## vacancy-compensated Ga-doped Pca2₁ ZrO2, Ga on 6.25% of cation sites and vacancies on 1.56% of O sites, (001) film at +2% biaxial strain, one quasi-random Zr30Ga2O63 cell
r2SCAN+rVV10 results
average bond length lav of Ga: 1.945 Å